DFT results

Within DFT-PBEsol, Ca$_2$AlSbO$_6$ (Fm$\bar{3}$m) (remark: doubtful) is found to have a hole conductivity effective mass (directional harmonic mean) of 0.917 m₀.

Within DFT (LDA), LiNbRhGa (F-43m) is found to have a hole conductivity effective mass (directional harmonic mean) of 0.248 m₀.